crystal & system & theory & remark & result \\
\hline
S substituting for Cu at the Σ5 (310)[001] symmetric tilt grain boundary in θ-CuAl2 & most stable site, one solute atom per 0.91 nm² & DFT-r2SCAN & - & nearest Al neighbor distance of the S solute 2.33 Å; nearest Cu neighbor distance of the S solute 2.33 Å; S solute charge from Bader analysis -1.82 e; Voronoi atomic volume of segregated S 14.7 Å3 \\
S on the Sc sublattice at the Σ5 (310)[001] symmetric tilt GB of Cu3Au-type Al$_3$Sc & lowest-energy site, one solute atom per 1.06 nm² & DFT-r2SCAN & - & nearest Al neighbor distance of the S solute 2.37 Å; nearest Sc neighbor distance of the S solute 2.57 Å; S solute charge from Bader analysis -1.88 e; Voronoi atomic volume of segregated S 17.4 Å3 \\
S substituting for Al at the coincidence interface of Al3Sc(111) with two sheets of graphene & most stable site, one solute atom per 0.87 nm², matched at 3:16 surface cells, rotated by 30°, graphene strained by 1.8% and 1.8% & r2SCAN+rVV10 & an idealized interface, with no sites tried inside the graphene & nearest Al neighbor distance of the S solute 2.46 Å; nearest Sc neighbor distance of the S solute 2.73 Å; S solute charge from Bader analysis -1.57 e; Voronoi atomic volume of segregated S 21.5 Å3 \\